PBEsol gives O_N in an amorphous-HfO2 stack between TiN(111) electrodes carrying 5.2×10¹⁴ additional O per cm² (6-fold Ti-coordinated site in the electrode, 3.6 Å from interface 1, 8.6×10¹³ cm⁻²) (remark: one site in one model; not checked against measurements) a formation energy with the electron reservoir at the electrode Fermi level and O2 and N2 molecules as the atomic reservoirs of -1.73 eV.

LAK gives Cl_C in the Ti3AlC(001)/m-HfO2(001)/Ti3AlC(001) stack (6-fold Ti-coordinated site in the electrode, 0.8 Å from interface 1, 7.5×10¹³ cm⁻²) (remark: one site in one model; the defect moves or rebonds away from this site; includes a wider rearrangement of the stack; far spins add noise; not checked against measurements) a formation energy at the electrode's Fermi level (against Cl2 molecules and graphite) of 1.61 eV.